DFT results

[RPBE on rescaled rev-vdW-DF2 geometries] Nb in place of one Mo atom 1.2 Å below the Si-terminated hexagonal MoSi2(10-11) surface (remark: the same calculation in rev-vdW-DF2 missed its lab check on pure metals): substitution energy (Nb taken from solid Nb, Mo returned to solid Mo) = -0.11 eV, segregation energy (from the like site 4.6 Å deep, negative if this site is favored) = 0.04 eV
[RPBE on rescaled rev-vdW-DF2 geometries] Ga at one N site 2.1 Å deep in the TiN(100) slab (remark: the same calculation in rev-vdW-DF2 missed its lab check on pure metals; run without spin, though it may be magnetic): substitution energy (Ga taken from gaseous GaH3 minus 3/2 H2, N returned to gaseous NH3 minus 3/2 H2) = 4.62 eV, segregation energy (from the like site 4.3 Å deep, negative if this site is favored) = -0.24 eV
[rev-vdW-DF2] stepped Mo(321) with one Mo atom at a depth of 4.0 Å replaced by Zr (remark: this method missed its lab check on pure metals): substitution energy (Zr taken from solid Zr, Mo returned to solid Mo) = -0.21 eV
[rev-vdW-DF2] one iridium atom incorporated substitutionally on the titanium sublattice 1.0 Å beneath the C49-TiSi2(021) surface terminated by silicon, lattice constants in the order a < c < b (remark: this method missed its lab check on pure metals; the real surface would probably be partly covered by its own adatoms): substitution energy (Ir taken from solid Ir, Ti returned to solid Ti) = 0.55 eV, segregation energy (from the like site 4.5 Å deep, negative if this site is favored) = -1.66 eV
[RPBE on rescaled rev-vdW-DF2 geometries] In_Si in TiSi(210) (top surface layer, Si/Ti-terminated), setting with a > c > b (remark: the same calculation in rev-vdW-DF2 missed its lab check on pure metals): substitution energy (In taken from gaseous InH3 minus 3/2 H2, Si returned to solid Si) = -0.64 eV, segregation energy (from the like site 5.0 Å deep, negative if this site is favored) = -1.32 eV
[BEEF-vdW on rescaled rev-vdW-DF2 geometries] Ni/Si-terminated NiSi(010) with one Si atom 5.0 Å below the surface replaced by Rh, shortest axis b, longest axis c (remark: the same calculation in rev-vdW-DF2 missed its lab check on pure metals): substitution energy (Rh taken from solid Rh, Si returned to solid Si) = 1.72 eV
[r2SCAN+rVV10 on rescaled rev-vdW-DF2 geometries] Ru in place of one Al atom in the top plane of the Al-terminated NiAl(100) surface (remark: the same calculation in rev-vdW-DF2 missed its lab check on pure metals; the clean slab may be magnetic): substitution energy (Ru taken from solid Ru, Al returned to solid Al) = 1.02 eV
[BEEF-vdW on rescaled rev-vdW-DF2 geometries] one Zr-for-Si substitution 1.5 Å deep in IrSi(011) with Si termination, shortest axis b, longest axis c (remark: the same calculation in rev-vdW-DF2 missed its lab check on pure metals; a whole plane shifted sideways, so it may depend on the slab's size): substitution energy (Zr taken from solid Zr, Si returned to solid Si) = 0.74 eV
[rev-vdW-DF2] single H dopant replacing a host atom 3.7 Å under the Cu(110) surface, H in a side position in the vacancy, including vacancy formation (remark: this method missed its lab check on pure metals): substitution energy (H taken from gaseous ½ H2, Cu returned to solid Cu) = 1.32 eV